hybrid DFT (HSE06) gives LuCuO2 (space group #166) ((10-10) biaxial strain, ε = +2%) a minimum optical phonon frequency ω_min at the Γ point (imaginary modes negative) of 111.6 cm^-1. hybrid DFT (HSE06) gives In2Se (indium(I) selenide) (space group #164) ((11-20) biaxial strain, ε = -1%) a minimum optical phonon frequency ω_min at the Γ point (imaginary modes negative) of 77.33 cm^-1. DFT (LDA) gives P2O2Se (space group #139) a minimum optical phonon frequency ω_min at the Γ point (imaginary modes negative) of -400.0 cm^-1. rVV10 predicts that ZrMn2S6 (space group #164) has a minimum optical phonon frequency ω_min at the Γ point (imaginary modes negative) of 29.01 cm^-1. SevenNet-l3i5 (machine-learned potential) gives L12 CrCo3 (space group Pm-3m) a minimum optical phonon frequency ω_min at the Γ point (imaginary modes negative) of 177.8 cm^-1. DFT (PBEsol) gives Mo2IrRh (space group P4/mmm) a minimum optical phonon frequency ω_min at the Γ point (imaginary modes negative) of 125.9 cm^-1, an ab-plane electron-phonon resistivity at room temperature of 6.707 μΩ-cm, a phonon contribution to the c-axis resistivity at room temperature of 6.588 μΩ-cm, a dimensionless electron–phonon coupling λel-ph of 0.341 and an electron mean free path at room temperature of 13.16 nm. MACE-MPA-0 (machine-learned potential) predicts that PbTe2 (space group #140) has a minimum optical phonon frequency ω_min at the Γ point (imaginary modes negative) of -31.39 cm^-1. hybrid DFT (HSE06) gives Ga3Al2BAs6 (space group P3m1) (+1.6% biaxial strain in the (0001) plane, other dimensions held) a minimum optical phonon frequency ω_min at the Γ point (imaginary modes negative) of 44.16 cm^-1. r2SCAN+D3(BJ) predicts that Hf2SnS4TeSe (space group #8) has a minimum optical phonon frequency ω_min at the Γ point (imaginary modes negative) of 45.62 cm^-1. B3LYP predicts that CdSbP (space group #5) has a minimum optical phonon frequency ω_min at the Γ point (imaginary modes negative) of 47.72 cm^-1. hybrid DFT (HSE06) gives MnBeZn2O4 (space group I-42m) (-1.6% uniaxial strain along [110]) a minimum optical phonon frequency ω_min at the Γ point (imaginary modes negative) of 151.6 cm^-1. MACE-MPA-0+D3(BJ) (machine-learned potential) predicts that SrSbNO2 (space group #46) has a minimum optical phonon frequency ω_min at the Γ point (imaginary modes negative) of -81.40 cm^-1.